| Crystal | Case | Theory | Remark | Core-level I 3d5/2 binding-energy shift (relative to I bonded to Ti in gaseous titanium tetraiodide) [eV] |
|---|---|---|---|---|
| clean monoclinic HfO2(-111) slab | I atom (in I3Ti; bonded to Ti) of reacted TiI4 (split into I3Ti (on Hf and O) and I (on Hf)), adsorbate coverage of 0.76 per nm² | PBEsol ΔSCF on r2SCAN+rVV10 geometries | not checked against measurements; other products may be lower | -1.97 |